Calculated properties

When the etch step (*O)2SiF2 + HF(g) + MeOH(g) → (*O)SiF3 + *OH + CH3OH(g) (HF breaking the Si-O back bond, with MeOH as the proton's relay; once the site has reacted with 1 HF) on amorphous SiO2 with a surface OH density of 4.1 nm⁻² (cleavage of the 1.61 Å bond of the Si initially coordinated by F at 1.57 and 1.58 Å and O at 1.60 and 1.61 Å, cell area 1.45 nm²) is calculated with HSE06-D3(BJ)//r²SCAN+rVV10 (remark: not checked against measurements; one patch of a glass that a learned potential made; one site of one small amorphous model; the surface is metastable, as it has a lower form), the E_coads (both molecules before reaction, negative when bound) is -1.54 eV, the ΣE(isolated products) − ΣE(isolated reactants) is -0.56 eV, the reaction energy from separated reactants to adsorbed products is -1.18 eV and the desorption energy E_des of the volatile product is 0.62 eV.